Computed values

When the dissociative attachment process e + RuBr3 → Br + RuBr2⁻ in the gas phase is calculated with ωB97M-V//ωB97X-D3(BJ) (remark: not checked against measurements), the thermochemical onset at 0 K is -1.13 eV.

We ran PBE0-D3(BJ)//ωB97X-D3(BJ) on the gas-phase dissociative ionization e⁻ + ZrF3Cl → ZrF2Cl⁺ + F + 2 e⁻ (remark: not checked against measurements) and found that its thermochemical onset at 0 K is 14.40 eV.

We ran ωB97M-V//ωB97X-D3(BJ) on the gas-phase dissociative ionization e⁻ + AlH(NEt2) → Al(NEt2)⁺ + H + 2 e⁻ (remark: not checked against measurements) and found that its thermochemical onset at 0 K is 9.29 eV.

When the gas-phase ion-pair formation e⁻ + LaMe2(OH) → LaMe(OH)⁺ + CH3⁻ + e⁻ is calculated with PBE0-D3(BJ)//ωB97X-D3(BJ) (remark: not checked against measurements), the thermochemical onset at 0 K is 7.72 eV.

When the gas-phase dissociative ionization e⁻ + HCOF → FCO⁺ + H + 2 e⁻ is calculated with B2GP-PLYP-D3(BJ)//ωB97X-D3(BJ) (remark: not checked against measurements), the thermochemical onset at 0 K is 13.55 eV.

We ran PBE0-D3(BJ)//ωB97X-D3(BJ) on NH2⁻ formation from gaseous InCl(NH2)2 by electron-induced ion-pair dissociation, leaving InCl(NH2)⁺ (remark: not checked against measurements) and found that its thermochemical onset at 0 K is 9.74 eV.

When the gas-phase dissociative ionization e⁻ + YCl2(NCO) → YCl2⁺ + NCO + 2 e⁻ is calculated with B2GP-PLYP-D3(BJ)//ωB97X-D3(BJ) (remark: not checked against measurements), the thermochemical onset at 0 K is 12.01 eV.

We ran PBE0-D3(BJ)//ωB97X-D3(BJ) on the gas-phase dissociative ionization e⁻ + WF5(OEt) → WF5⁺ + OEt + 2 e⁻ (remark: not checked against measurements; a structure keeps a stray imaginary mode) and found that its thermochemical onset at 0 K is 12.79 eV.

We ran B2GP-PLYP-D3(BJ)//ωB97X-D3(BJ) on the gas-phase dissociative ionization e⁻ + SiCl(OH) → SiCl⁺ + OH + 2 e⁻ (remark: not checked against measurements) and found that its thermochemical onset at 0 K is 12.54 eV.

When the gas-phase dissociative ionization e⁻ + AlCl(OSiMe3) → Al(OSiMe3) + Cl⁺ + 2 e⁻ is calculated with CCSD(T)//ωB97X-D3(BJ) (remark: not checked against measurements), the thermochemical onset at 0 K is 15.84 eV.

We ran ωB97M-V//ωB97X-D3(BJ) on the gas-phase DEA reaction WHCl2 + e⁻ → WHCl + Cl⁻ (remark: not checked against measurements) and found that its thermochemical onset at 0 K is 0.94 eV.

When the gas-phase ion-pair dissociation e⁻ + ZnFBr → ZnBr⁺ + F⁻ + e⁻ is calculated with ωB97M-V//ωB97X-D3(BJ) (remark: not checked against measurements), the thermochemical onset at 0 K is 10.44 eV.